DFT results

r2SCAN+rVV10 run on CaHgBr2 (R-3m) finished: in-plane (ab) hole effective mass = 1.2 m0, m*h,∥c = 20 m0
r2SCAN+U run on V3Sr2O9 (#9) finished: hole effective mass mh* at 5° to the [10−1] axis = 32 m0
r2SCAN+rVV10 run on Pu4PCl5 (C2/m) finished: hole mass along the b-axis = 0.89 m0, hole effective mass mh* at 5° to the [10−1] axis = 14 m0
r2SCAN+rVV10 run on Cu2SrF8 (#12) finished: m*h,∥c = 1.2 m0
r2SCAN+rVV10 run on Bi2ZnSr2 (#36) finished: mh* (∥ a) = 0.31 m0, hole mass along the b-axis = 0.55 m0, m*h,∥c = 0.56 m0
r2SCAN run on CoErH6 (#166) finished: in-plane (ab) hole effective mass = 0.49 m0, m*h,∥c = 0.41 m0
r2SCAN run on Y2H4S (#166) finished: in-plane (ab) hole effective mass = 0.11 m0, m*h,∥c = 1.6 m0
r2SCAN run on Sc2Y4C3S3 (#15) finished: out-of-plane hole effective mass (⊥ ab) = 0.46 m0, mh* (∥ a) = 0.55 m0, hole mass along the b-axis = 0.55 m0
r2SCAN run on cristobalite-He II (HeSiO2) finished: in-plane (ab) hole effective mass = 2.6 m0, m*h,∥c = 1.2 m0
r2SCAN run on LaNa2SbS4 (#74) finished: m*h,∥c = 0.55 m0, mh* (∥ a) = 1.3 m0, hole mass along the b-axis = 1.5 m0
r2SCAN+rVV10 run on C11H9F2N5OS (P-1) finished: effective hole mass along a direction 22 degrees from the crystallographic b axis = 11 m0, effective mass of holes at 18° to the bc-plane normal = 26 m0
r2SCAN+rVV10 run on C16H10CuN12 (#2) finished: m* of holes at 7° from the a-axis = 7.8 m0, hole effective mass mh* at 28° to the [01−1] axis = 31 m0, hole effective mass mh* at 12° to the [111] axis = 36 m0